A neutral Be vacancy (site 3 of 3) in MgBe3O4 [Cm] (32-atom cell, from the pure elements) was studied in PET-OMat-S (machine-learned potential), where its E_form equals 7.50 eV. A neutral Ga-on-Se antisite (site 1 of 2) in Ga4TeSe2S [P3m1] (32-atom cell, from the pure elements) was studied in MACE-MPA-0+D3(BJ) (machine-learned potential), where its E_form equals 2.54 eV. Within PET-MAD-S 1.6 (machine-learned potential), a neutral P interstitial in GaAl5P6 [Pm] (24-atom cell, from the pure elements) is found to have an E_form of 3.68 eV. Within SevenNet-0 (machine-learned potential), a neutral vacancy on the O sublattice in low cristobalite (silicon(IV) oxide) (supercell size: 24 atoms, chemical potential limit: O-rich) is found to have an E_form of 5.31 eV. Within GGA-PBE, a neutral Sn self-interstitial in SnSi₂Ge₃ [P3m1, no. 156] (24-atom supercell, elemental reference states) is found to have an E_form of 3.29 eV. Neutral antisite Pt on the Zr sublattice in ZrTiPt₂Sn₂ [R3m, no. 160] (24-atom supercell, elemental reference states) was studied in GGA-PBEsol (remark: doubtful: it includes the strain energy of another functional's geometry), where its E_form equals 4.11 eV. Within GGA-PBE, a neutral Ge-on-Si antisite (next to 2 C) in Sn2Si3C4Ge [Cm] (30-atom cell, from the pure elements) is found to have an E_form of 0.80 eV. Within rev-vdW-DF2, a neutral W interstitial in WMoTe4 [P-3m1] (36-atom cell, from the pure elements) is found to have an E_form of 3.01 eV. Within GGA-PBEsol, a neutral vacancy on the Zn sublattice in ZnInAlO₄ [Imma, no. 74] (28-atom supercell, elemental reference states) is found to have an E_form of 6.07 eV. Within GGA-PBE, a neutral In interstitial in NaSrIn3P4 [P-43m] (36-atom cell, from the pure elements) is found to have an E_form of 0.92 eV. Within MACE-MPA-0+D3(BJ) (machine-learned potential), a neutral vacancy on the O sublattice (next to 1 Hf, 3 O and 2 Ti) in Hf₂ZrTiO₈ [Pm, no. 6] (24-atom supercell, elemental reference states) is found to have an E_form of 4.34 eV. Within GGA-PBE, a neutral vacancy on the O sublattice (site 2 of 4) in MgZn₂O₃ [Pmm2, no. 25] (24-atom supercell, elemental reference states) (remark: doubtful: it includes the strain energy of another functional's geometry) is found to have an E_form of 3.79 eV.